Calculated properties

PBE0-D3(BJ) gives the gas-phase reaction Nb(O)Me3 → Nb(O)Me2 + Me (remark: not checked against measurements; a structure keeps a stray imaginary mode) a bond dissociation enthalpy at 298 K of 297.1 kJ/mol and a reaction entropy at 298 K and 1 bar of 147 J/(mol K).

transition-state theory on r2SCAN+rVV10 gives the reaction [C11H19O2]* + Hf(NMe2)4 → NMe2* + [C11H19O2]Hf(NMe2)3* (Hf(NMe2)4 = tetrakis(dimethylamido)hafnium) at a full inhibitor layer of 2,2,6,6-tetramethyl-3,5-heptanedione (enol) (bound by Hthd → C11H19O2* + ½ H2; 1.9 per nm²) on bare Ru(0001) slab (in-plane cell area 1.57 nm², pressure of the gas 10 Pa) (remark: not checked against measurements; from a constrained structure, not a true saddle; the final products' energy is unknown; with estimated vibrations) a log10 of the net rate per site in s⁻¹, ignoring competing reactions (150 °C) of -35.1, a log10 of the net rate per site in s⁻¹, ignoring competing reactions (250 °C) of -29.7 and a log10 of the net rate per site in s⁻¹, ignoring competing reactions (350 °C) of -25.9.

RPBE//rev-vdW-DF2 predicts that the reaction Rh(CH2CHCH2)2(CH2CHCH)* → Rh(CH2CHCH2)2* + CH2CHCH* on Si-terminated MnP-type RhSi(011) (axes b < a < c) (remark: the saddle has no imaginary mode on a rigid slab; the barrier may be too low, as DFT didn't follow the whole path) has an activation barrier from the adsorbed reactant of 0.43 eV.

PBE0-D3(BJ)//ωB97X-D3(BJ) gives the gas-phase dissociative electron attachment e⁻ + GaF2Br → GaF2⁻ + Br (remark: not checked against measurements) a thermochemical threshold energy at 0 K of 0.73 eV.